Computed values

Compound	Space group	Case	Functional	Remark	Result
Mn2CoB2	#65	-	PBEsol	-	bulk modulus B 234 GPa
InGa4N5	#8	neutral Ga-site vacancy (V_Ga) (site 1 of 4), cell size N_atoms = 30	HLE17	-	total magnetization of the cell 3.005 μB; largest local magnetic moment (spin contribution) 0.628 μB
La2AgCu3As4	#115	neutral As-site vacancy (V_As) (site 3 of 3), 30-atom supercell, referenced to the pure elements	HSE06	doubtful: it includes the strain energy of another functional's geometry	formation enthalpy 2.4 eV
Bi2Se3 (bismuth triselenide)	#167	(0001) face, slab thickness = 6.5 Å	PET-MAD-S 1.6 (machine-learned potential)	-	surface energy σ 0.3 J/m²
Cu3Nb2O8	#2	substitutional Ti impurity at the Nb site (Ti_Nb), 1 in every 4 substituted	r2SCAN	not the ground state	ΔE_sub 0.5 eV
BaLa2ZnS5	#140	substitutional Ca impurity at the La site (Ca_La), 1 in every 8 substituted	HSE06	-	calculated max. energy gap near E_F 2.435 eV; calculated HOMO-LUMO gap 0.000 eV
YNi12	I4/mmm	-	r2SCAN	-	DOS within ~0.4 eV of E_F 1.173 states/eV per atom; spin polarization P close to the Fermi level -70.09 %; largest local magnetic moment (spin contribution) 0.724 μB
In6P5As	#6	substitutional Te impurity at the P site (Te_P) (site 2 of 5), 1 in every 10 substituted	PBEsol	doubtful	ΔE_sub 0.6 eV
Cs2SnZn2Te4	C2/m	-	HSE06	-	atomic volume 37 Å3/atom
MnIrPt2	P4/mmm	neutral Mn-on-Pt antisite, 32-atom cell, from the pure elements	r2SCAN	-	formation enthalpy -0.5 eV
SnSi15	Pmm2	Ge substituting for Si (site 2 of 11), 1 in 30	GW (G0W0 from HSE06)	-	calculated max. energy gap near E_F 0.848 eV; calculated HOMO-LUMO gap 0.848 eV
SrCuGe	#194	(11-20) face, slab thickness = 8.3 Å	HSE06	doubtful: it includes the strain energy of another functional's geometry	surface energy σ 1.0 J/m²